Relaxed structures from a DFT study of F2 adsorbed on bare Pd(111)

They can include metastable forms and reference structures, such as a clean host or a free molecule. Learned potentials proposed many of the starting structures, and made any amorphous part.

A slab (F2Pd64), relaxed in r2SCAN+rVV10 with the first 32 atoms held:
66
Lattice="11.0037 0 0 -5.5019 9.5295 0 0 0 24" pbc="T T F"
Pd 0 1.589 5
Pd 2.751 1.589 5
Pd 5.503 1.589 5
Pd 8.254 1.589 5
Pd -1.375 3.971 5
Pd 1.375 3.971 5
Pd 4.127 3.971 5
Pd 6.878 3.971 5
Pd -2.751 6.354 5
Pd 0 6.354 5
Pd 2.751 6.354 5
Pd 5.503 6.354 5
Pd -4.127 8.736 5
Pd -1.375 8.736 5
Pd 1.375 8.736 5
Pd 4.127 8.736 5
Pd 1.375 0.794 7.246
Pd 4.127 0.794 7.246
Pd 6.878 0.794 7.246
Pd 9.629 0.794 7.246
Pd 0 3.177 7.246
Pd 2.751 3.177 7.246
Pd 5.503 3.177 7.246
Pd 8.254 3.177 7.246
Pd -1.375 5.559 7.246
Pd 1.375 5.559 7.246
Pd 4.127 5.559 7.246
Pd 6.878 5.559 7.246
Pd -2.751 7.942 7.246
Pd 0 7.942 7.246
Pd 2.751 7.942 7.246
Pd 5.503 7.942 7.246
Pd 5.508 0.011 9.511
Pd 8.253 0.011 9.512
Pd -1.373 2.379 9.468
Pd 1.378 2.382 9.472
Pd 4.13 2.378 9.467
Pd 6.88 2.382 9.474
Pd -0.011 4.754 9.507
Pd 2.769 4.753 9.504
Pd 5.513 4.76 9.476
Pd 8.249 4.761 9.483
Pd -4.123 7.147 9.469
Pd -1.366 7.145 9.469
Pd 1.378 7.141 9.471
Pd 4.123 7.144 9.469
Pd -2.745 9.523 9.472
Pd 5.503 9.523 9.474
Pd 5.495 1.488 11.723
Pd 8.278 1.491 11.724
Pd 0.03 1.559 11.717
Pd 2.742 1.556 11.716
Pd -1.291 3.991 11.73
Pd 1.389 3.965 11.745
Pd 4.067 3.991 11.721
Pd 6.891 4.038 11.703
Pd -2.727 6.373 11.717
Pd 0.024 6.355 11.74
Pd 2.75 6.356 11.742
Pd 5.507 6.372 11.718
Pd -4.117 8.723 11.735
Pd -1.38 8.691 11.739
Pd 1.388 8.674 11.742
Pd 4.153 8.689 11.742
F 5.351 3.048 13.207
F 8.506 3.013 13.227

A slab (F2Pd64), relaxed in r2SCAN+rVV10 with the first 32 atoms held:
66
Lattice="11.0037 0 0 -5.5019 9.5295 0 0 0 24" pbc="T T F"
Pd 0 1.589 5
Pd 2.751 1.589 5
Pd 5.503 1.589 5
Pd 8.254 1.589 5
Pd -1.375 3.971 5
Pd 1.375 3.971 5
Pd 4.127 3.971 5
Pd 6.878 3.971 5
Pd -2.751 6.354 5
Pd 0 6.354 5
Pd 2.751 6.354 5
Pd 5.503 6.354 5
Pd -4.127 8.736 5
Pd -1.375 8.736 5
Pd 1.375 8.736 5
Pd 4.127 8.736 5
Pd 1.375 0.794 7.246
Pd 4.127 0.794 7.246
Pd 6.878 0.794 7.246
Pd 9.629 0.794 7.246
Pd 0 3.177 7.246
Pd 2.751 3.177 7.246
Pd 5.503 3.177 7.246
Pd 8.254 3.177 7.246
Pd -1.375 5.559 7.246
Pd 1.375 5.559 7.246
Pd 4.127 5.559 7.246
Pd 6.878 5.559 7.246
Pd -2.751 7.942 7.246
Pd 0 7.942 7.246
Pd 2.751 7.942 7.246
Pd 5.503 7.942 7.246
Pd -1.37 2.395 9.507
Pd 1.378 2.374 9.471
Pd 4.127 2.381 9.473
Pd 6.886 2.378 9.47
Pd -2.745 4.762 9.465
Pd 0.008 4.768 9.481
Pd 2.757 4.762 9.472
Pd 5.504 4.766 9.473
Pd -4.106 7.139 9.511
Pd -1.365 7.141 9.474
Pd 1.376 7.138 9.482
Pd 4.136 7.15 9.471
Pd -5.499 9.528 9.473
Pd -2.733 9.517 9.511
Pd 0.006 9.527 9.465
Pd 2.743 9.519 9.508
Pd 0.021 1.563 11.744
Pd 2.741 1.615 11.745
Pd 5.509 1.612 11.712
Pd 8.273 1.578 11.741
Pd -1.375 3.886 11.724
Pd 1.406 3.942 11.722
Pd 4.134 3.968 11.736
Pd 6.862 3.955 11.713
Pd 0.072 6.314 11.71
Pd 2.793 6.343 11.723
Pd -2.825 6.372 11.714
Pd 5.475 6.35 11.745
Pd 4.161 8.731 11.745
Pd -1.427 8.791 11.716
Pd 1.451 8.779 11.726
Pd -4.155 8.753 11.751
F -1.564 5.438 13.213
F 0.013 8.182 13.218

A slab (F2Pd64), relaxed in r2SCAN+rVV10 with the first 32 atoms held:
66
Lattice="11.0037 0 0 -5.5019 9.5295 0 0 0 24" pbc="T T F"
Pd 0 1.589 5
Pd 2.751 1.589 5
Pd 5.503 1.589 5
Pd 8.254 1.589 5
Pd -1.375 3.971 5
Pd 1.375 3.971 5
Pd 4.127 3.971 5
Pd 6.878 3.971 5
Pd -2.751 6.354 5
Pd 0 6.354 5
Pd 2.751 6.354 5
Pd 5.503 6.354 5
Pd -4.127 8.736 5
Pd -1.375 8.736 5
Pd 1.375 8.736 5
Pd 4.127 8.736 5
Pd 1.375 0.794 7.246
Pd 4.127 0.794 7.246
Pd 6.878 0.794 7.246
Pd 9.629 0.794 7.246
Pd 0 3.177 7.246
Pd 2.751 3.177 7.246
Pd 5.503 3.177 7.246
Pd 8.254 3.177 7.246
Pd -1.375 5.559 7.246
Pd 1.375 5.559 7.246
Pd 4.127 5.559 7.246
Pd 6.878 5.559 7.246
Pd -2.751 7.942 7.246
Pd 0 7.942 7.246
Pd 2.751 7.942 7.246
Pd 5.503 7.942 7.246
Pd 8.262 0.014 9.501
Pd -1.371 2.381 9.468
Pd 1.396 2.374 9.5
Pd 4.131 2.383 9.468
Pd 6.871 2.371 9.498
Pd -2.743 4.762 9.466
Pd -0.01 4.754 9.501
Pd 2.754 4.765 9.47
Pd 5.525 4.757 9.498
Pd -4.123 7.143 9.471
Pd 1.382 7.141 9.47
Pd 4.13 7.144 9.471
Pd -1.367 7.161 9.501
Pd -5.499 9.526 9.472
Pd -2.745 9.525 9.471
Pd 0.008 9.523 9.469
Pd 8.289 1.507 11.735
Pd 0.001 1.573 11.721
Pd 2.701 1.617 11.723
Pd 5.56 1.608 11.703
Pd -1.298 4.003 11.731
Pd 1.405 3.99 11.743
Pd 4.117 3.994 11.721
Pd 6.843 4.022 11.724
Pd -2.747 6.343 11.715
Pd 0.046 6.343 11.739
Pd 2.771 6.349 11.743
Pd 5.497 6.37 11.739
Pd -4.129 8.718 11.719
Pd -1.366 8.658 11.731
Pd 1.402 8.691 11.72
Pd 4.152 8.7 11.74
F 4.162 0.782 13.207
F 8.286 3.174 13.208

A slab (F2Pd64), relaxed in rev-vdW-DF2 with the first 32 atoms held:
66
Lattice="11.0752 0 0 -5.5376 9.5914 0 0 0 24.156" pbc="T T F"
Pd 0 1.599 5.033
Pd 2.769 1.599 5.033
Pd 5.539 1.599 5.033
Pd 8.308 1.599 5.033
Pd -1.384 3.997 5.033
Pd 1.384 3.997 5.033
Pd 4.154 3.997 5.033
Pd 6.923 3.997 5.033
Pd -2.769 6.395 5.033
Pd 0 6.395 5.033
Pd 2.769 6.395 5.033
Pd 5.539 6.395 5.033
Pd -4.154 8.793 5.033
Pd -1.384 8.793 5.033
Pd 1.384 8.793 5.033
Pd 4.154 8.793 5.033
Pd 1.384 0.799 7.293
Pd 4.154 0.799 7.293
Pd 6.923 0.799 7.293
Pd 9.692 0.799 7.293
Pd 0 3.198 7.293
Pd 2.769 3.198 7.293
Pd 5.539 3.198 7.293
Pd 8.308 3.198 7.293
Pd -1.384 5.595 7.293
Pd 1.384 5.595 7.293
Pd 4.154 5.595 7.293
Pd 6.923 5.595 7.293
Pd -2.769 7.994 7.293
Pd 0 7.994 7.293
Pd 2.769 7.994 7.293
Pd 5.539 7.994 7.293
Pd -1.383 2.398 9.529
Pd 4.154 2.4 9.53
Pd -2.765 4.794 9.529
Pd 2.768 4.798 9.53
Pd 1.388 7.189 9.531
Pd 4.154 7.192 9.532
Pd 6.922 7.191 9.53
Pd -2.767 9.59 9.533
Pd 0.004 9.588 9.529
Pd 5.537 9.59 9.532
Pd 8.312 0.015 9.559
Pd 1.4 2.392 9.557
Pd 6.912 2.389 9.558
Pd -0.013 4.787 9.56
Pd 5.556 4.79 9.556
Pd -1.38 7.209 9.559
Pd 8.334 1.528 11.807
Pd 0.002 1.586 11.791
Pd 2.722 1.626 11.798
Pd 5.583 1.617 11.778
Pd -1.32 4.028 11.805
Pd 1.407 4.014 11.813
Pd 4.142 4.021 11.791
Pd 6.888 4.044 11.797
Pd -2.769 6.391 11.786
Pd 0.036 6.387 11.808
Pd 2.78 6.393 11.812
Pd 5.528 6.411 11.809
Pd -1.381 8.725 11.803
Pd -4.162 8.777 11.79
Pd 1.405 8.754 11.789
Pd 4.171 8.763 11.81
F 4.201 0.777 13.327
F 8.348 3.186 13.326

A slab (F2Pd64), relaxed in vdW-DF2 with the first 32 atoms held:
66
Lattice="11.5682 0 0 -5.7841 10.0183 0 0 0 25.2312" pbc="T T F"
Pd 0 1.671 5.256
Pd 2.892 1.671 5.256
Pd 5.785 1.671 5.256
Pd 8.677 1.671 5.256
Pd -1.446 4.175 5.256
Pd 1.445 4.175 5.256
Pd 4.339 4.175 5.256
Pd 7.231 4.175 5.256
Pd -2.892 6.68 5.256
Pd 0 6.68 5.256
Pd 2.892 6.68 5.256
Pd 5.785 6.68 5.256
Pd -4.339 9.184 5.256
Pd -1.446 9.184 5.256
Pd 1.445 9.184 5.256
Pd 4.339 9.184 5.256
Pd 1.445 0.835 7.618
Pd 4.339 0.835 7.618
Pd 7.231 0.835 7.618
Pd 10.123 0.835 7.618
Pd 0 3.34 7.618
Pd 2.892 3.34 7.618
Pd 5.785 3.34 7.618
Pd 8.677 3.34 7.618
Pd -1.446 5.844 7.618
Pd 1.445 5.844 7.618
Pd 4.339 5.844 7.618
Pd 7.231 5.844 7.618
Pd -2.892 8.349 7.618
Pd 0 8.349 7.618
Pd 2.892 8.349 7.618
Pd 5.785 8.349 7.618
Pd 2.895 5.008 9.949
Pd 1.452 7.507 9.949
Pd 8.685 0.013 9.984
Pd -1.443 2.503 9.953
Pd 1.467 2.496 9.986
Pd 4.345 2.502 9.952
Pd 7.228 2.494 9.986
Pd -2.883 5.002 9.95
Pd -0.009 4.997 9.986
Pd 5.809 5 9.983
Pd -4.333 7.509 9.951
Pd -1.436 7.525 9.986
Pd 4.343 7.51 9.951
Pd -5.78 10.016 9.952
Pd -2.883 10.015 9.956
Pd 0.006 10.014 9.954
Pd 8.718 1.551 12.337
Pd -0.003 1.651 12.314
Pd 2.813 1.714 12.322
Pd 5.865 1.702 12.294
Pd -1.339 4.222 12.331
Pd 1.481 4.202 12.342
Pd 4.321 4.205 12.314
Pd 7.168 4.248 12.323
Pd -2.891 6.666 12.306
Pd 0.057 6.667 12.335
Pd 2.916 6.676 12.335
Pd 5.775 6.703 12.335
Pd -1.435 9.072 12.329
Pd 1.477 9.127 12.311
Pd 4.367 9.14 12.335
Pd -4.344 9.164 12.309
F 4.36 0.824 13.794
F 8.698 3.341 13.793

A slab (F2Pd64), relaxed in RPBE with the first 32 atoms held:
66
Lattice="11.2557 0 0 -5.6278 9.7477 0 0 0 24.5496" pbc="T T F"
Pd 0 1.625 5.114
Pd 2.814 1.625 5.114
Pd 5.629 1.625 5.114
Pd 8.443 1.625 5.114
Pd -1.406 4.062 5.114
Pd 1.407 4.062 5.114
Pd 4.221 4.062 5.114
Pd 7.036 4.062 5.114
Pd -2.814 6.5 5.114
Pd 0 6.5 5.114
Pd 2.814 6.5 5.114
Pd 5.629 6.5 5.114
Pd -4.221 8.936 5.114
Pd -1.407 8.936 5.114
Pd 1.407 8.936 5.114
Pd 4.221 8.936 5.114
Pd 1.407 0.812 7.412
Pd 4.221 0.812 7.412
Pd 7.035 0.812 7.412
Pd 9.85 0.812 7.412
Pd 0 3.25 7.412
Pd 2.814 3.25 7.412
Pd 5.629 3.25 7.412
Pd 8.443 3.25 7.412
Pd -1.407 5.686 7.412
Pd 1.406 5.686 7.412
Pd 4.221 5.686 7.412
Pd 7.035 5.686 7.412
Pd -2.814 8.124 7.412
Pd 0 8.124 7.412
Pd 2.814 8.124 7.412
Pd 5.629 8.124 7.412
Pd 2.815 0 9.685
Pd 8.445 0.018 9.713
Pd 11.254 -0.001 9.682
Pd -1.407 2.438 9.682
Pd 1.424 2.43 9.711
Pd 4.221 2.44 9.682
Pd 7.022 2.427 9.714
Pd -2.811 4.873 9.681
Pd -0.016 4.865 9.714
Pd 2.812 4.876 9.68
Pd 5.647 4.868 9.71
Pd -1.404 7.329 9.713
Pd 1.409 7.307 9.681
Pd 4.22 7.31 9.683
Pd 7.033 7.309 9.68
Pd 0.002 9.745 9.681
Pd 0 1.612 11.974
Pd 5.667 1.644 11.968
Pd 8.467 1.555 11.998
Pd 2.762 1.655 11.988
Pd -1.343 4.096 11.996
Pd 1.426 4.083 11.996
Pd 4.206 4.093 11.975
Pd 6.996 4.112 11.987
Pd -2.819 6.5 11.969
Pd 0.034 6.493 11.991
Pd 2.823 6.499 11.996
Pd 5.615 6.517 11.993
Pd -4.237 8.92 11.973
Pd -1.407 8.868 11.994
Pd 1.428 8.897 11.973
Pd 4.234 8.908 11.994
F 4.257 0.793 13.556
F 8.479 3.247 13.556
